First-principles data

Formula, Symmetry, Case, Functional, Remark, Result
ScMg5, Cmmm, interstitial H, r2SCAN, in a cell of 12 atoms, interstitial hydrogen binding energy 0.65 eV; relaxation volume of one H interstitial 2.8 Å^3
Y₂Mo₂O₇, I4₁/a, H at an interstitial site (Hᵢ), r2SCAN+U, -, interstitial hydrogen binding energy -0.67 eV; relaxation volume of one H interstitial 5.9 Å^3; net spin moment change of the simulation cell after inserting one hydrogen atom 1 μB
Dy6Ni16Si7, Fm-3m, interstitial H, PBEsol, 4f moments left out, interstitial hydrogen binding energy 1.36 eV; relaxation volume of one H interstitial -0.4 Å^3; net spin moment change of the simulation cell after inserting one hydrogen atom 0.00 μB
Y₁₀Pt₅Bi, I422, H at an interstitial site (Hᵢ), r2SCAN, -, interstitial hydrogen binding energy 1.18 eV; relaxation volume of one H interstitial 0.0 Å^3; net spin moment change of the simulation cell after inserting one hydrogen atom 0.68 μB